Computed values

Mg4Rh5Zn (P4/mmm), neutral Mg vacancy (8-fold site), 40-atom cell | hybrid DFT (HSE06) | electronic density of states near the Fermi level (within about 0.4 eV): 0.396 states/eV per atom
cubic UNi₄Al (F4̄3m), neutral Ni antisite on the Al site (Ni_{Al}), supercell size: 24 atoms | DFT (r2SCAN) | electronic density of states near the Fermi level (within about 0.4 eV): 1.255 states/eV per atom
tetragonal HfMnIr₂Co₂Al₂ (P4̄m2), Hg atom occupying an Al lattice site (Hg_{Al}) (8-fold site), 1 out of 8 | DFT (r2SCAN) | electronic density of states near the Fermi level (within about 0.4 eV): 0.359 states/eV per atom | spin polarization P close to the Fermi level: 1.66 % | net spin magnetic moment per cell: 20.63 Bohr magnetons | maximum spin magnetic moment on a single atom: 3.520 Bohr magnetons
rhombohedral Ta₆Nb (R3̄), neutral Nb antisite on the Ta site (Nb_{Ta}), supercell size: 35 atoms | DFT (r2SCAN) | electronic density of states near the Fermi level (within about 0.4 eV): 1.297 states/eV per atom
Ti2CoNiGe2 (Pmc21) | HISS | electronic density of states near the Fermi level (within about 0.4 eV): 0.386 states/eV per atom
cubic NbFeCo₄ (F4̄3m), neutral Co vacancy defect (Vac_{Co}), supercell size: 24 atoms | DFT-PBEsol | electronic density of states near the Fermi level (within about 0.4 eV): 1.253 states/eV per atom | spin polarization P close to the Fermi level: -55.83 % | net spin magnetic moment per cell: 25.84 Bohr magnetons | maximum spin magnetic moment on a single atom: 2.597 Bohr magnetons
orthorhombic Ge₅Si₄C (Imm2) | hybrid DFT (HSE06) (remark: doubtful: the average over energy may be far from the value at the Fermi level itself, and can even change the other way) | electronic density of states near the Fermi level (within about 0.4 eV): 0.022 states/eV per atom
A15 Mo₃Ir, Au atom occupying a Mo lattice site (Au_{Mo}), 1 out of 24 | MS-PBEl | electronic density of states near the Fermi level (within about 0.4 eV): 0.900 states/eV per atom
auricupride (AuCu₃), Co atom occupying a Cu lattice site (Co_{Cu}), 1 out of 24 | hybrid DFT (HSE06) | electronic density of states near the Fermi level (within about 0.4 eV): 0.235 states/eV per atom | spin polarization P close to the Fermi level: -2.48 % | net spin magnetic moment per cell: 2 Bohr magnetons | maximum spin magnetic moment on a single atom: 2.050 Bohr magnetons
tetragonal YZnIn₂ (P4/mmm), La atom occupying an Y lattice site (La_{Y}), 1 out of 8 | WC | electronic density of states near the Fermi level (within about 0.4 eV): 0.407 states/eV per atom
Zr2InN (P63/mmc), Si substituting for In, 1 in 8 | r2SCAN+SOC | electronic density of states near the Fermi level (within about 0.4 eV): 0.384 states/eV per atom
hexagonal YAuSi (P6₃mc), neutral Au vacancy defect (Vac_{Au}), supercell size: 24 atoms | DFT-PBEsol | electronic density of states near the Fermi level (within about 0.4 eV): 0.383 states/eV per atom
hexagonal BaAu₄In₆ (P6̄m2), neutral Au antisite on the In site (Au_{In}) (11-fold site), supercell size: 33 atoms | DFT-PBEsol | electronic density of states near the Fermi level (within about 0.4 eV): 0.366 states/eV per atom
orthorhombic W₂C, P atom occupying a C lattice site (P_{C}), 1 out of 8 | hybrid DFT (HSE06) | electronic density of states near the Fermi level (within about 0.4 eV): 0.402 states/eV per atom
triclinic RhBi₂ | MVS | electronic density of states near the Fermi level (within about 0.4 eV): 0.273 states/eV per atom
Sr6AuN (C2/m) | r2SCAN+rVV10+SOC | electronic density of states near the Fermi level (within about 0.4 eV): 0.722 states/eV per atom
hexagonal CaMn₆As₄ (P6̄m2), neutral Mn vacancy defect (Vac_{Mn}) (11-fold site), supercell size: 33 atoms | DFT-PBEsol (remark: not the ground state) | electronic density of states near the Fermi level (within about 0.4 eV): 0.753 states/eV per atom | spin polarization P close to the Fermi level: -23.50 % | net spin magnetic moment per cell: 34.82 Bohr magnetons | maximum spin magnetic moment on a single atom: 2.361 Bohr magnetons
cubic Y₆Ga₂O (Fm3̄m) | DFT-PBEsol | electronic density of states near the Fermi level (within about 0.4 eV): 0.847 states/eV per atom
orthorhombic BaSr₃Si₆ (Amm2) | DFT-PBEsol | electronic density of states near the Fermi level (within about 0.4 eV): 0.469 states/eV per atom
rhombohedral Ba₂Au₆ZnGa (R3̄m), Al atom occupying a Ga lattice site (Al_{Ga}), 1 out of 4 | optB88-vdW | electronic density of states near the Fermi level (within about 0.4 eV): 0.388 states/eV per atom
BaMg4In8 (C2/m), neutral In vacancy (site 1 of 4), 26-atom cell | DFT-PBEsol | electronic density of states near the Fermi level (within about 0.4 eV): 0.430 states/eV per atom
LiBa3Nb2O9 (P-3m1) | HSEsol | electronic density of states near the Fermi level (within about 0.4 eV): 0.499 states/eV per atom
cubic CrCo₃ (Pm3̄m), Mn atom occupying a Cr lattice site (Mn_{Cr}), 1 out of 8 | DFT (r2SCAN) (remark: doubtful) | electronic density of states near the Fermi level (within about 0.4 eV): 0.912 states/eV per atom | spin polarization P close to the Fermi level: -22.24 % | net spin magnetic moment per cell: 40.15 Bohr magnetons | maximum spin magnetic moment on a single atom: 3.616 Bohr magnetons
cubic VFeCoGa (F4̄3m), Ge atom occupying a Ga lattice site (Ge_{Ga}), dopant: Ge, 25% | WC | electronic density of states near the Fermi level (within about 0.4 eV): 0.828 states/eV per atom | spin polarization P close to the Fermi level: 51.95 % | net spin magnetic moment per cell: 4.89 Bohr magnetons | maximum spin magnetic moment on a single atom: 0.688 Bohr magnetons